Ta4RhCo (#124) was studied in PBEsol, where its stiffness matrix element C33 equals 422.2 GPa, its stiffness matrix element C44 equals 72.76 GPa, its polycrystalline Poisson's ratio ν (Hill average) equals 0.349, its polycrystalline longitudinal elastic wave velocity vl equals 4.761 km/s, its vt (polycrystal) equals 2.294 km/s and its elastic Debye temperature θD equals 305.3 K.